Computed values

Task: estimate the HSE06 hybrid DFT result for the Al-Sr pair (Al_Hf–Sr_Hf) in HZO (space group Pc) (an ordered alloy) (remark: the host may rearrange around Al_Hf–Sr_Hf(0)).
Answer: spin magnetic moment in the 0 charge state 1 μB

Task: estimate the HSE06 hybrid DFT result for a (001)-oriented CaGeP2O8 surface (space group C2/m) (half a plane of Ca termination above O, from the bulk band edges).
Answer: E_vac − E_CBM -0.2 eV